DFT results

Q: What does PET-MAD-S 1.6 (machine-learned potential) give for Re incorporated on the Cu sublattice (site 1 of 2) in famatinite Cu<sub>3</sub>SbS<sub>4</sub> (1 out of 12)?
A: The substitution energy E<sub>sub</sub> is 1.4 eV.

Q: What does PBEsol+D3(BJ) give for Pb incorporated on the Na sublattice in NaBaAgSnSe<sub>4</sub> (I-4) (1 out of 4) (remark: doubtful: it includes the strain energy of another functional's geometry)?
A: The substitution energy E<sub>sub</sub> is 2.1 eV.

Task: estimate the r2SCAN+rVV10+SOC result for W incorporated on the Ta sublattice in TaNb<sub>2</sub>AlB<sub>8</sub> (P6/mmm) (1 out of 4).
Answer: substitution energy E<sub>sub</sub> 1.9 eV

Task: estimate the MACE-MPA-0 (machine-learned potential) result for Li substituting for Ag in PtAgCu5Al (R3m) (1 in 4).
Answer: substitution energy E<sub>sub</sub> -0.9 eV

Q: What does r2SCAN+D3(BJ) give for C incorporated on the S sublattice (site 4 of 4) in Ta<sub>2</sub>CuS<sub>4</sub> (P3m1) (1 out of 16)?
A: The substitution energy E<sub>sub</sub> is 4.1 eV.

Task: estimate the DFT-HSE06 result for Hg incorporated on the Ga sublattice in LaAuGa<sub>2</sub>Al<sub>4</sub> (P4/mmm) (1 out of 8).
Answer: substitution energy E<sub>sub</sub> 0.1 eV

Q: What does DFT (LDA) give for Sn incorporated on the Ge sublattice (site 2 of 3) in CaGeO<sub>3</sub> wollastonite (P-1) (1 out of 6) (remark: doubtful: it includes the strain energy of another functional's geometry)?
A: The substitution energy E<sub>sub</sub> is 1.5 eV.

Task: estimate the MACE-MPA-0 (machine-learned potential) result for Sb substituting for Sn in Zr4NiSn (P4/mcc) (1 in 4).
Answer: substitution energy E<sub>sub</sub> -0.4 eV